Computed values

Calculations on Al substituting for Si (site 1 of 2) in MgSiO3 in Imm2 (16.7% Al) with MS2 yield a maximum local spin moment of 0.105 μB.
With GGA-PBE, we obtain for the (0001) surface of trigonal Te in P3121 (7.9 Å film) (remark: doubtful) an average nearest-neighbor distance ⟨dNN⟩ of 2.785 Å and a shortest interatomic distance d_min of 2.785 Å.
With GGA-PBEsol, we obtain for the MoAg(010) surface in P2_1/m (6.1 Å film) a WF of 4.59 eV.
With GGA-PBEsol, we obtain for PtNiGe2 in Pmn2_1 an electronic density of states near the Fermi level (within about 0.4 eV) of 0.320 states/eV per atom.
With HSEsol, we obtain for ordered Al0.25Ga0.75P in P-43m (remark: doubtful: it includes the strain energy of another functional's geometry) a mixing enthalpy with respect to F-43m GaP and F-43m AlP of 2.486 meV per atom.
With GGA-PBE, we obtain for InGaNAs in P3m1 a wavenumber of the lowest-lying optical phonon at the Brillouin zone centre (negative if imaginary) of 47.73 1/cm.
Calculations on In4AsPN2 in P-42m with GGA-PBEsol yield a formation enthalpy of 0.06 eV per atom.
Calculations on the (100) surface of HfZrO4 in Pmmn (5.4 Å film) with GGA-PBE yield an E_vac − E_VBM of 4.72 eV.
Calculations on PdNiSi2 in P2_1/m with MACE-MPA-0 (machine-learned potential) yield a volume per atom of 13.4 A^3/atom.
Calculations on the rock-salt lead telluride(110) surface (18.6 Å film) with HSE06@PBE yield a CBM depth below vacuum of 3.82 eV. In experiments on PbTe (cubic, Fm-3m), the electron affinity is 4.6 eV (298 K).
Calculations on the ZnGaPS(11-20) surface in R3m (7.6 Å film) with GGA-PBEsol yield a CBM depth below vacuum of 3.78 eV.
Calculations on Si substituting for Ga (site 2 of 2) in MgGa2GeN4 in I-4 (1 in 10) with GGA-PBEsol yield a ΔE_sub of -0.31 eV.
With DFT-LDA, we obtain for the Y2BiO2(100) surface in I4/mmm (7.8 Å film) a surface energy σ of 1.22 J m⁻².
Calculations on the rh-indium oxide(0001) surface (7.3 Å film) with GGA-PBEsol yield an E_vac − E_VBM of 6.77 eV. When In2O3 (Ia-3) is measured, the ionisation energy is 8.15 eV.
With GGA-PBE, we obtain for ordered Mg0.5Zn0.5Si0.5Ge0.5O3 in R3 a C33 of 265.9 GPa, a C44 of 47.31 GPa, a highest Gamma-point phonon wavenumber of the calculated cell of 707.2 1/cm, a mixing enthalpy with respect to R3 MgZnSi2O6 and R3 MgZnGe2O6 of 6.711 meV per atom, a VRH Poisson's ratio of 0.295 and an aggregate compressional wave velocity VP of 7.436 km/s.
Calculations on corundum vanadium sesquioxide in R-3c with GGA-PBE (remark: doubtful) yield an electronic density of states near the Fermi level (within about 0.2 eV) of 0.261 states/eV per atom and a near-EF spin polarization of 35.73 %.
With r²SCAN, we obtain for the ordered In0.5Ga0.5Sb(100) surface in Pmn2_1 (8.9 Å film) a CBM depth below vacuum of 3.89 eV.
Calculations on the CaZn2P2(11-20) surface in P-3m1 (8.0 Å film) with LAK yield a CBM depth below vacuum of 2.69 eV.
With DFT-LDA, we obtain for a 2D sheet of ordered Sb2Se0.5Te2.5 in P2/m (1 layer) a theoretical minimum direct band gap of 0.883 eV.
With GGA-PBEsol, we obtain for Sn_{Hf} in HfZrTiN3 in P3m1 (1 in 4) (remark: doubtful) a ΔE_sub of 6.34 eV.
Calculations on W2VMoSi8 in P-1 with PET-OMAD-S (machine-learned potential) yield a GH of 159.3 GPa, a polycrystalline Young's modulus (Hill) of 378.4 GPa, a highest Gamma-point phonon wavenumber of the calculated cell of 425.5 1/cm and a mixing enthalpy with respect to C2/m WMoSi4 and C2/m WVSi4 of -1.248 meV per atom.
Calculations on the magnesium telluride(001) surface in Fm-3m (9.0 Å film) with PBE+D3 yield a CBM depth below vacuum of 4.50 eV.
With GGA-PBEsol, we obtain for the ordered In0.6Al0.4P0.6As0.4(010) surface in Cm (4.1 Å film) a surface energy σ of 0.60 J m⁻².
With r²SCAN, we obtain for the O3-type sodium chromium disulfide(11-20) surface (8.8 Å film) a CBM depth below vacuum of 4.05 eV.